First-principles data

When B1 Ge1 O5 Sc1 (space group P2_1/c) is calculated with r²SCAN, the theoretical smallest direct gap is 4.23 eV. When Ag1 Na2 O4 Si1 (space group P4/nmm) is calculated with HSE06, the theoretical smallest direct gap is 1.93 eV.